Simulation summary

At the DD-PBE0 on HSE06 geometries level, the (C_i + H_i) complex in Si-I (charge 0, spin 1/2, about C1 symmetry, nucleus: Si with 1 C at 1.84 Å and 2 Si at 2.28 Å, with the most spin) shows a net unpaired spin inside the atomic Voronoi polyhedron of 0.381 electrons.

At the r2SCAN on HSE06 geometries level, the (F_C + V_Si) complex in 4H-SiC in P63mc, #186 (4H polytype, charge 0, spin 1/2, on the hexagonal site of C and the quasi-cubic site of Si, about C1 symmetry, nucleus: F with 2 Si at 1.89 to 1.94 Å, part of the defect, 3.48 Å from the atom with the most spin) shows a net unpaired spin inside the atomic Voronoi polyhedron of 0.001 electrons.